PbO2 (Pnma): calculated and measured properties

Bulk modulus. Calculations give 52.5 GPa with r²SCAN+rVV10 and 111 GPa with r²SCAN. In the lab it is 225 GPa (PbCl2 type).